First-principles data

2H-MoSe₂ (space group P6₃/mmc), La substituting for Mo by HSE06 hybrid DFT (remark: less sure for a partly filled d or f shell; a charge may not be stable; not checked against measurements) => E(2−/3−) - E_VBM 1.28 eV, E_CBM - E(2−/3−) 0.13 eV